Computed values

amorphous SiO2 with 4.1 OH per nm², those unreacted O-H bonds that were held in place (1 per cell) around the step O-H* + O-HfBr3* → (O)2HfBr2* + HBr (earlier: HfBr4 binds at O-H and loses Br as HBr), 1.5 nm² cell; finite-field PBEsol (remark: not checked against measurements; one small patch, and a learned potential made the glass; the product may have lower forms; each bond is taken as a local mode); summed IR stretch intensity (after the step, E ⊥ surface): 1 km/mol
Si(100)-(2×1), with one H on each dimer atom, those unreacted Si-H bonds that were held in place (4 per cell) around the step Si-H* + RuCp2 → Si-Ru(C5H5)* + CpH, 1.2 nm² cell; finite-field PBEsol (remark: not checked against measurements; each bond is taken as a local mode); total stretching-mode intensity IIR before the reaction step (surface-normal field): 55 km/mol
amorphous Si₃N₄ slab bearing 4.3 NH₂ and 4.3 NH per square nanometer of surface, those unreacted N-H bonds that were held in place (7 per cell) around the step N-H* + HfCl4 → N-HfCl3* + HCl, 1.2 nm² supercell; finite-field PBEsol (remark: not checked against measurements; one small patch, and a learned potential made the glass; the product may have lower forms; each bond is taken as a local mode); summed IR stretch intensity (after the step, E ⊥ surface): 98 km/mol